Computed values

With DFT (PBEsol), we obtain for Ag2SiS3 (C2/c) a m_e* of 0.19 m_e.
With HSE06 hybrid DFT, we obtain for Hg2CuBS4 (I-4) a m_e* of 0.17 m_e.